Computed values

r²SCAN predicts that vacancy-trapped oxygen in Ru (P6_3/mmc) (equilibrium vacancies, 1 bar H2O + 1 bar H2, compound formation excluded) (remark: not checked against measurements) has a log10 of the equilibrium concentration of dissolved O in atoms per host atom at 100 °C of -52.0, a log10 of the equilibrium concentration of dissolved O in atoms per host atom at 400 °C of -29.6 and a log10 of the equilibrium concentration of dissolved O in atoms per host atom at 800 °C of -19.1. r2SCAN+rVV10 on rescaled r2SCAN geometries predicts that interstitial O in Mo3Si (Pm-3n) (under 1 bar each of H2O and H2, if no compound forms) (remark: not checked against measurements) has a log10 of the equilibrium concentration of dissolved O in atoms per host atom at 100 °C of -40.1, a log10 of the equilibrium concentration of dissolved O in atoms per host atom at 400 °C of -23.0 and a log10 of the equilibrium concentration of dissolved O in atoms per host atom at 800 °C of -14.9. RPBE on rescaled r2SCAN geometries predicts that interstitial O in Hf (P63/mmc) (under 1 bar each of H2O and H2, if no compound forms) (remark: the same calculation in r2SCAN missed its lab check on heats of solution; beyond the dilute limit, so only a formal value) has a log10 of the equilibrium concentration of dissolved O in atoms per host atom at 100 °C of 35.7, a log10 of the equilibrium concentration of dissolved O in atoms per host atom at 400 °C of 18.9 and a log10 of the equilibrium concentration of dissolved O in atoms per host atom at 800 °C of 11.3. r2SCAN+rVV10 on rescaled r2SCAN geometries gives oxygen at an interstitial site (O_i) in Ta2N (P-31m) (in equilibrium with O2 at 1 bar, compound phases excluded) (remark: not checked against measurements; beyond the dilute limit, so only a formal value) a log10 of the equilibrium concentration of dissolved O in atoms per host atom at 100 °C of 20.6, a log10 of the equilibrium concentration of dissolved O in atoms per host atom at 400 °C of 9.1 and a log10 of the equilibrium concentration of dissolved O in atoms per host atom at 800 °C of 3.9. r2SCAN+rVV10 on rescaled r2SCAN geometries predicts that oxygen at an interstitial site (O_i) in TiAl (P4/mmm) (in equilibrium with O2 at 1 bar, compound phases excluded) (remark: not checked against measurements; run without spin, though r2SCAN would give the crystal moments; beyond the dilute limit, so only a formal value) has a log10 of the equilibrium concentration of dissolved O in atoms per host atom at 100 °C of 46.0, a log10 of the equilibrium concentration of dissolved O in atoms per host atom at 400 °C of 23.4 and a log10 of the equilibrium concentration of dissolved O in atoms per host atom at 800 °C of 13.0. PBEsol on rescaled r2SCAN geometries predicts that oxygen at an interstitial site (O_i) in Pd (Fm-3m) (in equilibrium with O2 at 1 bar, compound phases excluded) (remark: the same calculation in r2SCAN missed its lab check on heats of solution; run without spin, though r2SCAN would give the crystal moments) has a log10 of the equilibrium concentration of dissolved O in atoms per host atom at 100 °C of -16.0, a log10 of the equilibrium concentration of dissolved O in atoms per host atom at 400 °C of -10.9 and a log10 of the equilibrium concentration of dissolved O in atoms per host atom at 800 °C of -8.5. PBEsol on rescaled r2SCAN geometries predicts that oxygen at an interstitial site (O_i) in PtAl2 (Fm-3m) (p(H2O) = p(H2) = 1 bar, assuming no compound formation) (remark: not checked against measurements; a lower, broken-up form of the interstitial isn't counted) has a log10 of the equilibrium concentration of dissolved O in atoms per host atom at 100 °C of -13.4, a log10 of the equilibrium concentration of dissolved O in atoms per host atom at 400 °C of -7.9 and a log10 of the equilibrium concentration of dissolved O in atoms per host atom at 800 °C of -5.2. PBEsol on rescaled r2SCAN geometries gives oxygen at an interstitial site (O_i) in Ag (Fm-3m) (in equilibrium with O2 at 1 bar, compound phases excluded) (remark: the same calculation in r2SCAN missed its lab check on heats of solution) a log10 of the equilibrium concentration of dissolved O in atoms per host atom at 100 °C of -8.2, a log10 of the equilibrium concentration of dissolved O in atoms per host atom at 400 °C of -6.5 and a log10 of the equilibrium concentration of dissolved O in atoms per host atom at 800 °C of -5.6. r²SCAN gives oxygen at an interstitial site (O_i) in CuAl2 (I4/mcm) (in equilibrium with O2 at 1 bar, compound phases excluded) (remark: not checked against measurements; beyond the dilute limit, so only a formal value) a log10 of the equilibrium concentration of dissolved O in atoms per host atom at 100 °C of 49.1, a log10 of the equilibrium concentration of dissolved O in atoms per host atom at 400 °C of 24.9 and a log10 of the equilibrium concentration of dissolved O in atoms per host atom at 800 °C of 13.8. r²SCAN predicts that oxygen at an interstitial site (O_i) in Zr (P6_3/mmc) (p(H2O) = p(H2) = 1 bar, assuming no compound formation) (remark: this method missed its lab check on heats of solution; beyond the dilute limit, so only a formal value) has a log10 of the equilibrium concentration of dissolved O in atoms per host atom at 100 °C of 48.4, a log10 of the equilibrium concentration of dissolved O in atoms per host atom at 400 °C of 26.0 and a log10 of the equilibrium concentration of dissolved O in atoms per host atom at 800 °C of 15.7. PBEsol on rescaled r2SCAN geometries gives oxygen at an interstitial site (O_i) in V (Im-3m) (p(H2O) = p(H2) = 1 bar, assuming no compound formation) (remark: the same calculation in r2SCAN missed its lab check on heats of solution; run without spin, though r2SCAN would give the crystal moments; beyond the dilute limit, so only a formal value) a log10 of the equilibrium concentration of dissolved O in atoms per host atom at 100 °C of 26.7, a log10 of the equilibrium concentration of dissolved O in atoms per host atom at 400 °C of 14.0 and a log10 of the equilibrium concentration of dissolved O in atoms per host atom at 800 °C of 8.3. r²SCAN gives interstitial O in TiN (Fm-3m) (under 1 bar of O2, if no compound forms) (remark: not checked against measurements) a log10 of the equilibrium concentration of dissolved O in atoms per host atom at 100 °C of -32.4, a log10 of the equilibrium concentration of dissolved O in atoms per host atom at 400 °C of -20.3 and a log10 of the equilibrium concentration of dissolved O in atoms per host atom at 800 °C of -14.6.